Crystal; Symmetry; System; Functional; Remark; Result
Ag3Zn4Al4; P-1; -; PBEsol; -; near-Fermi-level density of states (DOS, window half-width ≈ 0.4 eV) 0.302 states/eV per atom
tetragonal SiSe2; P-4m2; two-dimensional structure, 2-layer stack; SCAN+rVV10; -; ionization potential (IP) 5.1 eV
monoclinic ordered Mg0.25Cd0.75Te; Cm; -; SOGGA; -; computed smallest direct gap 0.969 eV
tetragonal AlPtCa(100) surface; P4/nmm; 8.4 Å thick; MS0; -; near-Fermi-level density of states (DOS, window half-width ≈ 0.2 eV) 0.443 states/eV per atom
tetragonal Pb2BaF5I(100) surface; P4/nmm; 12.0 Å thick; HISS; -; electron affinity χ 3.1 eV
monoclinic Ni6CoHf2(001) surface; C2/m; 17.8 Å thick; BLYP; -; "near-Fermi-level density of states (DOS, window half-width ≈ 0.2 eV) 1.064 states/eV per atom; spin polarization ratio near the Fermi energy -22.08 %; maximum site-projected spin moment 0.748 μB"
Ga7HgP4As4; P1; close pair; r2SCAN; -; binding energy Eb of the defect pair (negative for attraction) -0.224 eV
hexagonal Cu2Hf(10-11) surface; P6/mmm; 6.7 Å thick; r2SCAN; -; electron work function 4.0 eV
orthorhombic WSrO4(110) surface; Cmc21; 7.5 Å thick; HSE06; -; electron affinity χ 2.0 eV
tetragonal ordered Sr0.5Ca0.5Si2(100) surface; I-4m2; 8.6 Å thick; HSE06; -; near-Fermi-level density of states (DOS, window half-width ≈ 0.2 eV) 0.272 states/eV per atom
rhombohedral GaInSSe2; R3m; two-dimensional structure, 3-layer stack; HSE06+D3(BJ); doubtful: the run may have ended in a false, metastable or unconverged electronic or spin state; ionization potential (IP) 4.2 eV
tetragonal Ta8Ti; I4/mmm; -; EAM (force field); -; mean atomic volume 18 Å³ per atom